Calculated properties

At the DFT-PBEsol level, Cd4S3Te in Pm shows a transverse sound velocity v_t of the polycrystalline aggregate of 1.741 km/s and a Debye temperature from elastic wave velocities of 195.1 K. According to HISS, InGa2B2As5 in #160 (P = 1.5 GPa) has a computed energy gap of 0.62 eV. At the DFT-r2SCAN level, ordered Ba0.25Sr0.75HfO3 in #123 shows a mass per unit volume of 7.681 g/cc, a mean nearest-neighbor separation of 2.231 Å, an a of 4.133 Å, a c lattice constant of 16.53 Å and a Hf-site bond length averaged over the 6 nearest neighbours of 2.066 Å. According to CHGNet 0.3.0 (machine-learned potential), CaCoCu2O4 in P4/mmm (remark: without LO-TO splitting) has a maximum zone-center phonon frequency (no LO-TO splitting) of 505 cm⁻¹.